Calculated properties

compound; space group; system; theory; remark; conduction-band effective mass [m_e]; experiment
ordered Cd0.5Zn0.25Hg0.25S0.5Se0.5; Pm, No. 6; 1/1 superlattice; PBE; doubtful: the gap is so narrow that the bands may be inverted; 0.04; -
LiCuClBr; Pm; 1 + 1 superlattice; rSCAN; -; 0.31; -
CaPbSn2F4I4; P4mm, No. 99; 2/2 superlattice; LDA; -; 0.43; -
WZ AlAs; -; -; PBE; doubtful; 0.19; AlAs (F-43m): electron mass = 0.35 m_e (density-of-states, approximate)